First-principles data

Q: What does HSE06 on r²SCAN geometries give for a Zn atom (bonded to 5 O; 3.58 Å from the defect) at interstitial H (charge -1; as a hydroxyl; nearest metals Zn at 2.5 Å, Zn at 2.5 Å, Ga at 2.7 Å, In at 2.9 Å and Ga at 3.0 Å) in amorphous InGaZnO<sub>4</sub> (remark: such values missed their lab check; a learned potential made the glass; it may ionize in a larger cell; metals trap two of the electrons, and in HSE06 such forms are almost never as stable as charge +1)?
A: The electric quadrupole interaction constant C_Q(⁶⁷Zn) is 28.5 MHz.